First-principles data

Crystal, Case, Method, Remark, Result
thermal ALD of CoSi on Co/Si-terminated CoSi(100) using Co₂(CO)₈ and then SiH₃Cl, "doses: 10 Pa for 2 s then 100 Pa for 10 s, with 5 s purges", a mean-field microkinetic model on rev-vdW-DF2 (worse than guessing on published processes), "this model missed its lab check; growth from the precursor alone may be false; the model has no sink for the precursor's carbon, so any that stays limits growth; unlimited, CVD-like growth from an endless supply of gas, off the film's composition, with solid C favoured", net growth per cycle (GPC) of Co at 200 °C 7.5 atoms/nm²; net growth per cycle (GPC) of Si at 200 °C 15 atoms/nm²; net growth per cycle (GPC) of Co at 300 °C 4300 atoms/nm²; net growth per cycle (GPC) of Si at 300 °C 8600 atoms/nm²; net growth per cycle (GPC) of Co at 400 °C 160000 atoms/nm²; net growth per cycle (GPC) of Si at 400 °C 310000 atoms/nm²
thermal ALD of CoSi₂ on Si-terminated CoSi₂(111) using Co(acac)2 followed by SiH₂I₂, "doses: 10 Pa for 2 s then 100 Pa for 10 s, with 5 s purges, acac: acetylacetonate", a mean-field microkinetic model on optB88-vdW//rev-vdW-DF2 (worse than guessing on published processes), "this model missed its lab check; growth from the precursor alone may be false; the model has no sink for the precursor's carbon, so any that stays limits growth; saturation is unsure, as dense layers rebuild the surface; no growth of CoSi2, with solid C favoured; that may be false, as this functional puts deposition too far uphill; not yet steady", net growth per cycle (GPC) of Co at 200 °C 0.00 atoms/nm²; net growth per cycle (GPC) of Si at 200 °C 0.00 atoms/nm²